DFT results

MeOH adsorbed on bare WC(0001), ending in W, non-dissociative adsorption, θ = 1.14 nm⁻²
functional: vdW-DF2
shortest O(adsorbate)-W(surface) bond length: 2.36 Å